bare Mo(110) versus methylated amorphous SiO2 (a model of SiOCH), with 2.8 Si-CH3 and 1.4 OH per nm², initial uptake of MoOF4 with no inhibitor, precursor at 10 Pa
functional: transition-state theory on rev-vdW-DF2//r2SCAN+rVV10 (no better than guessing on published processes)
remark: this method missed its lab check on sticking probabilities; first steps on ideal surfaces, not a film's selectivity; one patch of a glass that a learned potential made; the slab may have a lower form; this approach missed its lab check on selectivity; uptake on Mo(110) may be too high
log10(R_Mo(110)/R_SiOCH) for uptake at 250 °C: 5.4
log10(R_Mo(110)/R_SiOCH) for uptake at 400 °C: 5.2
log10(R_Mo(110)/R_SiOCH) for uptake at 550 °C: 5.0